Crystal	Symmetry	Case	Method	Remark	Result
TS geometry for migration of atomic fluorine into the Ti5Si3(0001) surface terminated by both Si and Ti	-	between the most favorable site in the first 2.15 Å below the surface and the most favorable one 2.15–4.3 Å down, 2.1 F atoms/nm²	rev-vdW-DF2	-	maximum host-atom displacement 0.20 Å; host strain energy E_strain 0.50 eV
(CH3)3CNH adsorbate on the aluminum-terminated (110) face of Al3Ta already covered by 17.2 additional aluminum atoms per square nanometer	-	surface cell area 1.4 nm²	rev-vdW-DF2	this method missed its lab check on clean surfaces	formation energy (gas-phase references: CH4, NH3, H2) 1.19 eV; adsorption energy relative to that on the clean surface (positive = destabilized) -0.07 eV
thermal ALD of Ni2Al3 on Al-terminated Ni2Al3(10-11) from Ni(dmap)2, then Al(N(CH3)2)3, then H2	-	doses: 10 Pa for 2 s then 100 Pa for 10 s then 100 Pa for 10 s, with 5 s purges, dmap: 1-dimethylamino-2-propoxide	a mean-field microkinetic model on optB88-vdW//rev-vdW-DF2 (worse than guessing on published processes)	this model missed its lab check; growth from the precursor alone may be false; the precursor already loosens a ligand as it lands; the model has no sink for the precursor's carbon, so any that stays limits growth; saturation is unsure, as dense layers rebuild the surface; self-limited growth, off the film's composition, with solid C favoured	net GPC (Al, 200 °C) 0.0059 atoms/nm²; net GPC (Ni, 200 °C) 0.45 atoms/nm²
pristine β-Si3N4(0001)	-	surface Si atom (bonded to 3 N, and to As of the adsorbate; 0.3 Å below the adsorbate-free surface's top heavy atom) beside reacted AsH3 (split into AsH (on N and Si), H (on Si) and H (on N)), θ = 0.67 nm⁻²	HSE06 ΔSCF on r2SCAN+rVV10 geometries	its lab check passed, but had no case like this; the surface is metastable, as it has a lower form; other products may be lower	Si 2p3/2 core ionization energy (relative to the vacuum level of the surface with no adsorbate, calibrated using one experimental peak) 106.64 eV; silicon 2p3/2 core-electron binding energy shift (ΔCEBE) from the same level in the substrate -0.17 eV
glassy Si4O5N2	-	reaction Si-N + HCl → Si-Cl + H-N of one molecule with one Si-N bond, at one 1.84 Å bond picked for a low product, with the attacked Si bonded to 3 O and 1 N, and the leaving N to 3 Si at angles of 110° and 142° to the bond, with the molecule beside it, before it reacts	r2SCAN+rVV10	a learned potential made the glass	Bader atomic charge Q of the attacked silicon centre 3.17 e; QTAIM charge of the leaving N atom -2.24 e; Bader charge q of the Cl from the incoming molecule -0.35 e; net Bader charge on the transferring H 0.34 e
clean Ge(100)-p(2×2) surface with asymmetric dimers	-	C atom (in C5O5W; bonded to O and W; one of 5 alike) of reacted W(CO)6 (split into C5O5W (on Ge) and CO (on Ge)), θ = 0.78 nm⁻²	r2SCAN+rVV10	other products may be lower	bonded C–O distance 1.15 Å; bonded C–W distance 2.03 Å; z − z(top heavy atom of the adsorbate-free surface) 2.0 Å
Rh	Fm-3m	(111) cleavage with He occupying interstitial sites on the fracture plane, He at the cleaved surface after relaxation, He areal density 4.0 nm⁻², i.e. 1 per 4 in-plane primitive cells, uncharged cell, interlayer spacing 2.19 Å at the cut	r2SCAN meta-GGA	r2SCAN probably overstates the clean faces' magnetism; the height means little; the guest has left the surface	signed perpendicular distance Δz of He above the outermost atom of the host 5.77 Å
TiSi	Pnma	Rh migration by the vacancy mechanism, on Ti's site, paired with a vacancy of Ti, axes b < c < a, rich limits set by the pure elements or spontaneous vacancies, ignoring other compounds	PBEsol on r2SCAN geometries	the same calculation in r2SCAN missed its lab check; diffusion in real samples may be far faster	activation energy of diffusion with equilibrium vacancies, Ti-rich 6.26 eV; activation energy of diffusion with equilibrium vacancies, Si-rich 4.56 eV
hexagonal La2O3	P-3m1	F_O-Hf_La pair, charge -1, spin 1/2, on the O site with 6 La at a mean 2.73 Å, about C1 symmetry, nucleus: Hf with 5 O at 2.04 to 2.13 Å, part of the defect, 4.2 Å from the atom with the most spin	r2SCAN on HSE06 geometries	the cell is far too small for this state; the isotropic part lacks core polarization	¹⁷⁷Hf isotropic hyperfine parameter a_iso 0.70 MHz; ¹⁷⁷Hf anisotropic hyperfine parameter b (A∥ = a + 2b) 1.27 MHz
Al(CH3)3(ads) on Mo(321) with an initial acetylacetonate coverage of 1.8 per nm²	-	1.67 nm² cell, acac: acetylacetonate	optB88-vdW//rev-vdW-DF2	the same calculation in rev-vdW-DF2 missed its lab check on clean surfaces; an adsorbed state may be short-lived; it may split as it lands; the layer has a lower arrangement that the search missed; the clean surface's cell may differ in width	adsorption energy relative to that on the clean surface (positive = destabilized) 0.25 eV
Ta-site V in amorphous Cu50Ta50	-	sample mean, one value per site	RPBE on r2SCAN geometries	the same calculation in r2SCAN missed its lab check; a learned potential made the glass; only 2 sites gave a value; sites were chosen for an easy hop of the host's atom	difference in vacancy-mediated diffusion activation energy from Ta self-diffusion, taken as barrier difference less vacancy binding energy 0.24 eV
α-quartz SiO2(10-10) with a vicinal OH density of 7.6 per nm²	-	band of the Si-O stretch of OH bonded to Si (the lower in wavenumber of 2 such; 3 modes per cell) at the reacting site before the step O-H* + HfCl4 → O-HfCl3* + HCl, cell area 1.3 nm²	r2SCAN+rVV10	such values missed their lab check in r2SCAN+rVV10	harmonic band position averaged over modes with intensities as weights 906 cm-1; ν̃_harm with H replaced by ²H 901 cm-1
hydroxylated m-HfO2(001) at a bridging OH coverage of 7.6 nm⁻²	-	surface Hf atom (bonded to 6 O, and to O of the adsorbate; 1.1 Å below the adsorbate-free surface's top heavy atom) beside intact adsorbed MeOH, θ = 0.95 nm⁻²	r2SCAN ΔSCF on r2SCAN+rVV10 geometries	its lab check passed, but had no case like this; less sure for a transition metal in a compound	hafnium 4f7/2 core-electron binding energy shift (ΔCEBE) from the same level in the substrate 0.06 eV; initial-state component of the Hf 4f7/2 binding energy shift with respect to the substrate line -0.17 eV; core-hole screening contribution to the Hf 4f7/2 BE shift relative to the substrate signal 0.23 eV
the gas-phase protolysis Al(OH)2Cl + H2O → Al(OH)3 + HCl	-	-	collision-limit rate theory on r2SCAN-D4//ωB97X-D3(BJ)	the same calculation in ωB97M-V missed its lab check on rates; no saddle was found, and the real rate may be far lower	upper bound on log10 k_HPL at 100 °C (k in cm³/molecule/s) -13.2; upper bound on log10 k_HPL at 200 °C (k in cm³/molecule/s) -12.5; upper bound on log10 k_HPL at 300 °C (k in cm³/molecule/s) -12.0; upper bound on log10 k_HPL at 400 °C (k in cm³/molecule/s) -11.7
MoO2Br2* → MoO2Br* + Br* on O-precovered, Si-terminated Mo3Si(110) (11.8 O/nm²)	-	surface cell area 1.35 nm²	harmonic transition-state theory on optB88-vdW//rev-vdW-DF2	the same calculation in rev-vdW-DF2 missed its lab check on clean surfaces' barriers; the surface itself rearranges; the layer rearranges into a higher form than its reference, and a lower one may exist; the layer has a lower arrangement that the search missed; the saddle has no imaginary mode on a rigid slab	log10 of the forward rate constant in s⁻¹ at 200 °C 9.5; log10 of the forward rate constant in s⁻¹ at 300 °C 10.0; log10 of the forward rate constant in s⁻¹ at 400 °C 10.4
fluorinated anatase TiO2(001), with 4.7 terminal F per nm²	-	recoil ejection of F from the surface, 7.188 eV F recoil perpendicular to and away from the surface, outermost site, 1 F–Ti surface bond, cell area 1.28 nm², 0 K, one run	r2SCAN molecular dynamics	-	magnetization integrated over the atomic spheres of the F at 6.54 fs 0.00 μB; magnetization integrated over the atomic spheres of the F at 14.17 fs 0.00 μB; magnetization integrated over the atomic spheres of the F at 23.44 fs 0.00 μB; magnetization integrated over the atomic spheres of the F at 32.68 fs 0.30 μB; magnetization integrated over the atomic spheres of the F at 47.93 fs 0.46 μB; magnetization integrated over the atomic spheres of the F at 62.62 fs 0.54 μB